At the r²SCAN level, Ca3LaRh8 [R3m] shows a shear modulus of 50.2 GPa, a Young's modulus of 134 GPa, a Poisson ratio of 0.34, a density of 8.35 g/cm³, a hydrostatic bulk modulus of 138 GPa and a universal anisotropy index of 0.23.